Q: What does DFT-r2SCAN give for PbLuInS4 (Pnma)?
A: The electronic permittivity is 8.16, the lowest optical vibration at Γ is 21 cm⁻¹, the highest vibration at Γ, with the longitudinal shift is 332 cm⁻¹ and the mean frequency of the polar vibrations is 34 cm⁻¹.

Q: What does DFT-r2SCAN give for RaPbBr4 (P4/mmm)?
A: The electronic permittivity is 3.96.

Q: What does DFT-r2SCAN give for Hf<sub>2</sub>SiO<sub>6</sub> (Imm2, #44)?
A: The electronic permittivity is 4.12, the lowest optical vibration at Γ is 106 cm⁻¹, the highest vibration at Γ, with the longitudinal shift is 1028 cm⁻¹ and the mean frequency of the polar vibrations is 258 cm⁻¹.

Q: What does DFT-r2SCAN give for potassium hexafluorophosphate (KPF<sub>6</sub>) (R-3, #148)?
A: The electronic permittivity is 1.92.

Q: What does DFT-r2SCAN give for CsLaF<sub>4</sub> (P4/mmm, #123)?
A: The electronic permittivity is 2.35, the lowest optical vibration is 68 cm⁻¹ and the top vibration frequency is 383 cm⁻¹.

Q: What does DFT-r2SCAN give for OsSbP (Pmn2<sub>1</sub>, #31)?
A: The electronic permittivity is 18.23.

Task: estimate the DFT-r2SCAN result for PbLa<sub>2</sub>S<sub>4</sub> (I-42d, #122).
Answer: electronic permittivity 8.42

Q: What does DFT-r2SCAN give for kesterite-type CZGS?
A: The electronic permittivity is 8.19.
In the lab, Cu2ZnGeS4 (phase not stated) shows an electronic permittivity of 6.3 (Sellmeier extrapolation to infinite wavelength, spectroscopic ellipsometry).

Q: What does DFT-r2SCAN give for scandium digermanate (Sc<sub>2</sub>Ge<sub>2</sub>O<sub>7</sub>) (C2/c, #15)?
A: The electronic permittivity is 4.26, the lowest optical vibration at Γ is 99 cm⁻¹, the highest vibration at Γ, with the longitudinal shift is 854 cm⁻¹ and the mean frequency of the polar vibrations is 219 cm⁻¹.

Q: What does DFT-r2SCAN give for K2PtS2 (Immm)?
A: The electronic permittivity is 4.97, the lowest optical vibration is 90 cm⁻¹, the highest vibration at Γ, with the longitudinal shift is 351 cm⁻¹, the largest principal refractive index is 2.68 and the mean Born charge of Pt is 0.49 e.

Task: estimate the DFT-r2SCAN result for olivine-type sodium lutetium germanate.
Answer: electronic permittivity 3.13, lowest optical vibration at Γ 62 cm⁻¹ and highest vibration at Γ, with the longitudinal shift 861 cm⁻¹

Q: What does DFT-r2SCAN give for PbSc<sub>2</sub>Br<sub>4</sub>Cl<sub>4</sub> (C2/m, #12)?
A: The electronic permittivity is 3.80.